Calculations on diffusion of the Co self-interstitial along the coincidence interface of B20 CoSi(001) with Ti(0001) (matched at 6:15 surface cells, rotated by 0°, Ti strained by 3.4% and -0.5%) with PBEsol (remark: the same calculation in r2SCAN missed its lab check; an idealized interface; not relaxed in its magnetic state; the interface was relaxed in a higher electronic state) yield a defect segregation energy with respect to bulk CoSi (negative = bound) of -5.08 eV.